aqueous deprotonation reaction [GaF2(H2O)4]⁺ → [GaF2(OH)(H2O)3] + H⁺ | ωB97M-V/SMD//B3LYP-D4 with no outer waters and a literature proton hydration energy (remark: this method missed its lab check; the method's mean absolute error on like measurements is 4.1 log units) | pKa (25 °C) 3.0 | standard reaction Gibbs energy at 25 °C 17.3 kJ/mol
Al-terminated RuAl(100) slab with Zn substituted at one Al site 2.8 Å below the surface | r²SCAN+rVV10 on rescaled rev-vdW-DF2 geometries (remark: the same calculation in rev-vdW-DF2 missed its lab check on pure metals) | formation energy of substitutional Zn on the Al site (referenced to the elemental solids) 1.63 eV | segregation energy ΔE_seg referenced to a like site 5.8 Å beneath the surface (negative values favour this site) -0.19 eV
reaction 1/2 [RhCl3]2(g) → Rh(s) + 3/2 Cl2(g) | RPBE//rev-vdW-DF2 (remark: this method missed its lab check, putting depositions too far uphill) | ZPE-uncorrected reaction energy (electronic energies only) 1.12 eV | reaction free energy at 200 °C with each gas at 1 bar 0.58 eV | reaction free energy at 300 °C with each gas at 1 bar 0.48 eV | reaction free energy at 400 °C with each gas at 1 bar 0.37 eV
Rh(C2H4)Cl2 adsorbed on Al/Rh-terminated RhAl(110) | rev-vdW-DF2 (remark: this method missed its lab check; some starts fell apart, so it may be short-lived) | formation energy w.r.t. Rh(s) + CH4(g) + HCl(g) + H2(g) 0.01 eV